Computed values

We ran LDA on rescaled PBEsol geometries on a (132)-oriented cobalt metal surface (space group Fm$\bar{3}$m, no. 225) (miscut from (111), without reconstruction) (remark: not checked against measurements) and found that its specific surface energy is 3.2 J m-2. In the lab, Co (Fm-3m) shows a mean surface energy of 2.282 J/m² (high temperature, near melting point).